With r2SCAN+rVV10, we obtain for the (100) face of lead tin selenide Pb4SnSe5 in I4/mmm (8.6 Å thick film) (remark: doubtful: it includes the strain energy of another functional's geometry) a surface formation energy of 0.42 J/m2. With GGA-PBEsol, we obtain for the (10-10) surface of HfZr2N3 in P-3m1 (11.1 Å film) a surface formation energy of 2.79 J/m2. Calculations on the (001) face of halite (common salt) (11.2 Å thick film) with r²SCAN yield a surface formation energy of 0.20 J/m2. In the lab, the (001) surface of NaCl (Fm-3m) shows a surface energy of 0.3 J/m² ((001) face, extrapolated to 0 K, cleavage or contact angle). With rSCAN, we obtain for the (100) face of cadmium mercury zinc sulfide Cd2Hg2ZnS5 in Imm2 (4.1 Å thick film) (remark: doubtful: it includes the strain energy of another functional's geometry) a surface formation energy of 0.31 J/m2. Calculations on the (10-10) face of delta′-niobium(III) nitride in P63/mmc (10.2 Å thick film) with GGA-PBE (remark: doubtful: it includes the strain energy of another functional's geometry) yield a surface formation energy of 2.14 J/m2. With PBE+rVV10L, we obtain for the (010) face of ordered NiGe0.5Si0.5 in P21/m (6.9 Å thick film) (remark: doubtful: it includes the strain energy of another functional's geometry) a surface formation energy of 1.87 J/m2. Calculations on the (110) surface of RbAu in Pm-3m (11.9 Å film) with RPBE (remark: doubtful: it includes the strain energy of another functional's geometry) yield a surface formation energy of 0.09 J/m2. With GGA-PBE, we obtain for the (11-20) face of Pb3SSe2 in P-3m1 (4.3 Å thick film) a surface formation energy of 0.18 J/m2. Calculations on the (001) face of α-cristobalite silicon(IV) oxide in P41212 (8.8 Å thick film) with GGA-PBE yield a surface formation energy of 1.89 J/m2. Experiment gives SiO2 (phase not stated) a mean surface energy of 0.2577 J/m² (powder, filler surface in air, sum of dispersion and polar components, gravimetric wetting measurement). Calculations on the (010) face of platinum palladium silicide PtPdSi2 in Pmc21 (6.1 Å thick film) with GGA-PBE yield a surface formation energy of 1.84 J/m2. Calculations on the (10-10) face of CoGe2 (cobalt digermanide) in P-3m1 (7.9 Å thick film) with GGA-PBE yield a surface formation energy of 0.73 J/m2. Calculations on the (010) surface of Zr2Ti2CrN5 in Immm (4.4 Å film) with GGA-PBEsol yield a surface formation energy of 1.41 J/m2. With RPBE, we obtain for the (0001) surface of alpha-quartz GeO2 in P3221 (5.8 Å film) a surface formation energy of 1.36 J/m2. Calculations on the (001) face of ZrSi2-type hafnium digermanide (5.6 Å thick film) with LDA yield a surface formation energy of 1.64 J/m2. Calculations on the (010) surface of Al2PAs in Cm (4.0 Å film) with GGA-PBEsol (remark: doubtful: it includes the strain energy of another functional's geometry) yield a surface formation energy of 0.72 J/m2. With GGA-PBEsol, we obtain for the (110) surface of BiNbTe4 in Imma (8.5 Å film) a surface formation energy of 0.25 J/m2.